Simulation summary

Formula  Symmetry  Theory  Near-Fermi-level density of states (DOS, window half-width ≈ 0.4 eV) [states/eV per atom]
AsGa2In2N3  Cm, No. 8  r2SCAN meta-GGA  0.103